Simulation summary

At the r2SCAN level, a Bi dopant on a Ge site (BiGe) (next to 1 Ge and 4 Rh) in Y2IrRh3Ge4 (C222) (substituted fraction x = 1/12) shows a ΔE_sub of 2.00 eV.

According to PBEsol, the (101) surface of Ca5Pd4Ag (P4/mmm) (slab thickness = 6.9 Å) has an E_vac − EF of 3.25 eV.

At the PBEsol+U+SOC level, the (101) surface of EuFe2P2 (I4/mmm) (slab thickness = 3.5 Å) (remark: doubtful: it includes the strain energy of another functional's geometry) shows a γ_surf of 1.86 J/m2.

According to LDA, monoclinic barium bismuthate (C2/m) has a calculated VBM–CBM gap of 0.00 eV.

According to HSE06+D3(BJ), SbP3S6 (Pmc2_1) has a calculated VBM–CBM gap of 1.09 eV.

According to HSE06, a W dopant on a Si site (WSi) in sinoite (disilicon dinitride oxide) (substituted fraction x = 1/24) has a calculated maximum gap around the Fermi energy of 2.718 eV, a calculated energy separation between the highest filled and lowest empty states of 2.718 eV and a total spin moment per cell of 2 Bohr magnetons.

According to HSE06, the (110) surface of TiNi2Cu (P4/mmm) (slab thickness = 10.7 Å) has an E_vac − EF of 4.56 eV.

According to r²SCAN+D3(BJ), In4TeSe2S (Pm) has a ΔHf of -0.62 eV/atom.

At the r2SCAN level, Ge3Si5 (P2/m) shows an a of 6.761 Å, a unit-cell edge length b of 3.906 Å and a unit-cell parameter c of 12.94 Å.

At the HSE06 level, the (110) surface of RhPtGe (F-43m) (slab thickness = 8.1 Å) shows an average DOS within approximately ±0.2 eV of the Fermi level of 0.349 states/eV per atom.

At the WC level, a neutral Ba self-interstitial (Ba_i) in Ba4As (I4/m) (Ba-rich environment, 25 atoms per supercell) (remark: doubtful: it includes the strain energy of another functional's geometry) shows a ΔEf of 1.29 eV.

At the PBEsol level, BaZnO2 (P3121) shows a G_VRH of 34.47 GPa, an isotropic Young's modulus in the Voigt–Reuss–Hill (VRH) scheme of 92.07 GPa, a stiffness matrix element C11 of 138.0 GPa, a stiffness matrix element C12 of 76.79 GPa, a stiffness matrix element C13 of 70.07 GPa and a stiffness matrix element C33 of 130.6 GPa.